Q: What does r²SCAN give for Be3CdHg3S7 (R3m) (+1% uniaxial strain along [0001], other dimensions held)?
A: The mean electron effective mass is 0.15 electron masses.

Task: estimate the GGA-PBEsol result for Tl3AlSn4 (Cmmm) (remark: doubtful).
Answer: density of states within about 0.2 eV of the Fermi level 0.404 states/eV per atom

Q: What does TM give for FePt5 (P4/mmm) (spins parallel)?
A: The computed band gap is 0.00 eV.

Task: estimate the PBEsol+DMFT result for Ag2CuAlSe4 (I-4) (+1.2% uniaxial strain along [001]).
Answer: largest lasting moment of a d shell in the paramagnet 0.024 μB, largest instantaneous moment of a d shell 0.402 μB and mass enhancement of the quasiparticles 1.004

Q: What does MACE-MPA-0 (machine-learned potential) give for Cu3Al5 (Pmmm)?
A: The formation energy is -0.08 eV per atom.

Task: estimate the LDA result for La2Sc2HfZrPt4 (C222) (+2.25% shear strain between [100] and [001]).
Answer: density of states within about 0.2 eV of the Fermi level 0.840 states/eV per atom

Task: estimate the PET-MAD-S 1.6 (machine-learned potential) result for NiAgPd2In2 (P3m1) (-1% biaxial strain in the (11-20) plane).
Answer: volume 16.1 Å³ per atom

Q: What does r²SCAN give for MgHfPd2 (Fm-3m)?
A: The bulk modulus is 139 GPa.